Calculated properties

Q: What does HLE17 give for a (001) film of ScAlN2 (about 8 Å thick ({100} on the underlying cubic axes), with Ga for the outermost Sc)?
A: The IP is 5.91 eV.

Q: What does HSE give for a neutral Hg interstitial in Pd5HgAs in P4/mmm (28-atom cell, from the pure elements) (remark: doubtful: it includes the strain energy of another functional's geometry)?
A: The defect formation energy is 1.52 eV.

Task: estimate the r²SCAN result for a (100) slab of orthorhombic SrIn2Bi in Pmmn (9.7 Å film).
Answer: surface formation energy 0.43 J/m2

Q: What does WC give for gold substituting for silicon (Au_Si) in β-tungsten disilicide (1 in 18)?
A: The computed energy of the lowest unoccupied state relative to the highest occupied state is 0.000 eV.

Task: estimate the r²SCAN+rVV10 result for a neutral vanadium vacancy (Vac_V) (site 3 of 3) in orthorhombic V3Cr3Mn2 in Pmmm (32-atom cell, from the pure elements).
Answer: defect formation energy 4.42 eV

Task: estimate the r²SCAN result for a neutral Pd vacancy in Co2Pd in P-62m (36-atom cell, Pd-rich).
Answer: defect formation energy 1.59 eV

Q: What does DFT-LDA give for a neutral In interstitial in In5NP4 in Cm (30-atom cell, from the pure elements) (remark: doubtful: it includes the strain energy of another functional's geometry)?
A: The defect formation energy is 0.35 eV.

Q: What does r²SCAN give for a (010) slab of orthorhombic WVO4 in Pbcn (11.0 Å film) (remark: not the ground state)?
A: The EA is 4.88 eV.

Q: What does r²SCAN0 give for KReO4 in C2/c?
A: The computed widest gap in the density of states around EF is 6.404 eV and the computed energy of the lowest unoccupied state relative to the highest occupied state is 6.404 eV.

Task: estimate the r²SCAN result for tetragonal Y4InSeS2 in I-4m2.
Answer: volume 24.2 Å³ per atom

Q: What does PET-MAD-S 1.6 (machine-learned potential) give for tetragonal Pd2SeS in P42?
A: The bulk modulus is 115 GPa.

Q: What does HSE give for iron substituting for vanadium (Fe_V) (10-fold site) in orthorhombic SrV3O7 in Pmmn (16.7% Fe)?
A: The unit-cell edge length a is 5.283 Å, the length of lattice vector b is 10.35 Å, the lattice parameter c is 5.661 Å, the average nearest-neighbor distance at the doped site is 1.708 Å and the relative change in mean atomic volume is 0.603 %.

Task: estimate the r²SCAN result for a sheet of triclinic AuCoF6 in P-1 (2 layers).
Answer: maximum local spin moment 3.010 μ_B

Q: What does r²SCAN give for a neutral P vacancy (site 1 of 3) in InAlB2P4 in Pmm2 (32-atom cell)?
A: The average nearest-neighbor outward relaxation at the defect site is 0.071 Å and the maximum change in position of a host atom is 0.477 Å.

Q: What does DFT-LDA give for a neutral nickel vacancy (V_Ni) in tetragonal MgNiIn5 in P4/mmm (28-atom cell, from the pure elements) (remark: doubtful: it includes the strain energy of another functional's geometry)?
A: The defect formation energy is 0.33 eV.

Task: estimate the DD-RSH-CAM result for niobium substituting for bismuth (Nb_Bi) in rhombohedral Ba2BiTaO6 in R-3 (1 in 4).
Answer: computed energy of the lowest unoccupied state relative to the highest occupied state 2.201 eV, total spin magnetic moment of the cell 2 μ_B and maximum local spin moment 1.405 μ_B

Task: estimate the GGA-PBEsol result for a neutral antimony-on-rhodium antisite defect (Sb_Rh) (5-fold site) in tetragonal Ba2Rh3PdSb4 in P-4m2 (30-atom cell).
Answer: D(E) averaged from about 0.4 eV below to about 0.4 eV above EF 0.573 states/eV per atom

Task: estimate the HSE result for Ta substituting for Mo in NbMoSi2C4 in P3m1 (1 in 4).
Answer: D(E) averaged from about 0.4 eV below to about 0.4 eV above EF 0.269 states/eV per atom

Task: estimate the GGA-PBEsol result for the (110) surface of Sr2Ca2Mg in I4/mmm (5.9 Å film).
Answer: vacuum work function 2.66 eV

Q: What does r²SCAN give for orthorhombic Ti3Pt3GeSi2 in Imm2?
A: The computed widest gap in the density of states around EF is 1.100 eV and the computed energy of the lowest unoccupied state relative to the highest occupied state is 1.100 eV.

Q: What does PET-OMAD-S+D3(BJ) (machine-learned potential) give for a sheet of rhombohedral InAlSe3 in R3m (1 layer)?
A: The cleavage energy is 0.59 J/m2.

Task: estimate the HSE12 result for a (110) slab of monoclinic ScPdIn2 in C2/m (6.7 Å film) (remark: doubtful).
Answer: D(E) averaged from about 0.2 eV below to about 0.2 eV above EF 0.590 states/eV per atom

Task: estimate the HSE result for a (010) slab of orthorhombic SnGe2Se2Te in Cmc21 (9.1 Å film).
Answer: EA 3.60 eV

Q: What does r²SCAN+rVV10 give for monoclinic ZrPt2Se5Te in Cm (remark: doubtful: it includes the strain energy of another functional's geometry)?
A: The formation energy is -0.71 eV per atom.